V2NbC (space group Cmcm) / SevenNet-l3i5 (machine-learned potential) / formation energy -0.24 eV/atom
MnCo2AuN (space group P4/mmm) / PET-OMat-S (machine-learned potential) / elastic constant C44 71.03 GPa / Poisson's ratio (Hill average) 0.295 / longitudinal speed of sound in a polycrystal 5.038 km/s / transverse speed of sound in a polycrystal 2.718 km/s / elastic Debye temperature 398.6 K